Within LDA, VFeCoGa [F-43m] (+1.6% uniaxial strain along [001]) (remark: doubtful: the smearing may have much effect on the result) is found to have a net magnetization of 0.1 Bohr magnetons per atom.

Within mTASK, MgMnSe$_{2}$ [#115] (under biaxial strain of +2% in the (001) plane, other dimensions fixed) is found to have a net magnetization of 1.2 Bohr magnetons per atom.

LiFeI$_{4}$ [#10] (moments aligned ferromagnetically) was studied in optB88-vdW+SOC, where its net magnetization equals 0.7 Bohr magnetons per atom.

Within optPBE-vdW, Mn$_{2}$Ge [#194] (+1.5% equibiaxial strain in (0001)) is found to have a net magnetization of 1.4 Bohr magnetons per atom.

MoFe$_{2}$B$_{4}$ [#71] (under biaxial strain of +2% in the (001) plane, other dimensions fixed) was studied in PBEsol, where its net magnetization equals 0.2 Bohr magnetons per atom.

RbFeGaF6 [P312] was studied in rSCAN, where its net magnetization equals 0.4 Bohr magnetons per atom.

Within PBEsol, Mo4Rh8Co3Ir [Cm] is found to have a net magnetization of 0.1 Bohr magnetons per atom.

Within r2SCAN, Fe$_{2}$Ni [#71] (-1% equibiaxial strain in (010)) (remark: doubtful: it relaxed to a cell whose proportions differ from the given one's by over 8%) is found to have a net magnetization of 2.2 Bohr magnetons per atom.